Relaxed structures from a DFT study of interstitial Ti in MgZn3Se4 (P-43m)

They can include metastable forms and reference structures, such as a clean host or a free molecule. Learned potentials proposed many of the starting structures, and made any amorphous part.

A periodic cell (Mg6Se24TiZn18, net moment 2 μB), relaxed in HSE06:
49
Lattice="-5.7376 -5.7376 5.7376 -5.7376 5.7376 5.7376 -5.7376 0 -11.4751" pbc="T T T"
Se -7.138 1.467 -7.248
Zn -8.707 -2.678 -5.953
Zn -8.552 2.879 -5.781
Mg -5.776 -0.024 -5.707
Se -10.111 -4.044 -4.541
Se -9.978 1.47 -4.299
Se -12.873 4.264 -4.266
Se -7.232 -1.524 -4.24
Zn -11.47 -2.834 -2.939
Zn -8.587 0.008 -2.896
Zn -2.756 0.09 -2.947
Zn -11.57 2.698 -2.884
Zn -5.51 -2.667 -2.77
Se -9.935 -1.51 -1.552
Se -7.181 1.471 -1.508
Se -4.09 -1.296 -1.432
Se -13.044 1.363 -1.395
Se -6.913 -4.031 -1.349
Se -10.338 3.823 -1.129
Mg -11.362 -0.103 -0.111
Zn -8.551 -2.839 -0.019
Mg -5.723 0.032 -0.02
Zn -8.575 2.706 0.097
Se -9.968 -4.28 1.395
Se -12.846 -1.49 1.361
Se -4.244 1.511 1.407
Se -7.191 4.252 1.421
Se -7.206 -1.394 1.459
Se -10.077 1.373 1.564
Ti -13.365 1.142 1.911
Zn -11.441 -2.862 2.8
Zn -5.715 -2.808 2.8
Zn -2.792 0.088 2.76
Zn -5.744 2.844 2.836
Zn -8.617 -0.039 2.933
Zn -14.814 -0.288 3.356
Se -4.289 -1.285 4.109
Se -7.132 -4.215 4.219
Se -10.008 -1.512 4.272
Se -7.214 1.479 4.262
Se -4.294 4.215 4.251
Zn -8.554 -2.855 5.702
Mg -11.419 -0.008 5.73
Mg -5.737 0.033 5.724
Zn -8.564 2.888 5.75
Se -7.222 -1.41 7.182
Se -9.981 1.489 7.199
Zn -8.674 -0.041 8.608
Mg -11.455 -0.006 11.418
